DFT results

| Compound | Symmetry | Case | Method | Remark | Result |
|---|---|---|---|---|---|
| GaAs | F-43m | O on As's site at the Ga core of the Frank partial of vacancy type, Burgers vector 1/3⟨111⟩, line along ⟨110⟩, fault plane (111), lowest core structure found, one defect per 16.0 Å of line | HSE06 on r2SCAN geometries | not checked against measurements; includes the potential of a charged line, which depends on the cell | core-site defect level (+1/-1) above bulk Ev 0.69 eV |
| silicon (Si) | Fd-3m, No. 227 | Tl_Si at the perfect screw dislocation, Burgers vector 1/2⟨110⟩, line along ⟨110⟩, core structure: glide set, reconstructed with a double period, one defect per 15.4 Å of line | r²SCAN | not checked against measurements | core-site defect level (0/-1) above bulk Ev 0.36 eV; charge transition level ε(0/-1) in the bulk, relative to the VBM 0.11 eV |
| gallium nitride (GaN) | P63mc, No. 186 | substitutional Na on the Ga site at a perfect basal ⟨a⟩ screw dislocation, Burgers vector 1/3⟨11-20⟩, line along ⟨11-20⟩, core structure: shuffle set, in the middle of a six-membered ring, one defect per 12.7 Å of line | HSE06 on r2SCAN geometries | not checked against measurements | charge transition level ε(-1/-2) in the bulk, relative to the VBM 1.12 eV |
| cadmium telluride (CdTe) | F-43m, No. 216 | Ag_i at the 30° Cd-core Shockley partial, Burgers vector 1/6⟨112⟩, line along ⟨110⟩, glide plane (111), core structure: glide set, unreconstructed, one defect per 18.5 Å of line | HSE06 on r2SCAN geometries | not checked against measurements; includes the potential of a charged line, which depends on the cell | core-site defect level (+1/-1) above bulk Ev 1.06 eV |
| aluminum nitride (AlN) | P63mc, No. 186 | Fe substituting for Al at a mixed (a+c) threading dislocation, b = 1/3⟨11-23⟩, line direction [0001], slip plane (1-100), lowest-energy core found, one defect every 10.0 Å along the line | HSE06 on r2SCAN geometries | not checked against measurements | charge transition level ε(0/-1) in the bulk, relative to the VBM 3.36 eV |
| indium phosphide (InP) | F-43m, No. 216 | As_In substitutional defect at a 30° Shockley partial with In core, Burgers vector 1/6⟨112⟩, line along ⟨110⟩, glide plane (111), core structure: glide set, with its core atoms paired along the line, one defect per 16.7 Å of line | HSE06 on r2SCAN geometries | not checked against measurements; includes the potential of a charged line, which depends on the cell | core-site defect level (+2/+1) above bulk Ev 1.13 eV; core-site defect level (+1/0) above bulk Ev 1.25 eV |
| zinc oxide (ZnO) | P63mc, No. 186 | Cu_Zn at a c-type screw threading dislocation, b = [0001], line direction [0001], lowest-energy core found, one defect every 10.4 Å along the line | r²SCAN | not checked against measurements | core-site defect level (+1/0) above bulk Ev 0.56 eV; charge transition level ε(+1/0) in the bulk, relative to the VBM 0.09 eV |